Simulation summary

When tetragonal Mn3Co2Ni in P4/mmm is calculated with WC, the D(E) averaged from about 0.2 eV below to about 0.2 eV above EF is 0.816 states/eV per atom, the spin polarization around the Fermi energy is 57.69 % and the maximum site-projected spin moment is 3.195 μ_B.
We ran DFT-LDA on tetragonal Na2Ni2CS in P4mm (+2% (001) biaxial strain) and found that its D(E) averaged from about 0.2 eV below to about 0.2 eV above EF is 0.431 states/eV per atom.
When monoclinic PtCo2NiB4 in Pm (in the unit cell of FeCo2NiB4) is calculated with DFT-LDA, the D(E) averaged from about 0.2 eV below to about 0.2 eV above EF is 0.474 states/eV per atom.
When rhombohedral NbSSe in R3m is calculated with vdW-DF-C09, the D(E) averaged from about 0.2 eV below to about 0.2 eV above EF is 0.919 states/eV per atom and the average Fermi velocity is 2.236 10⁵ m/s.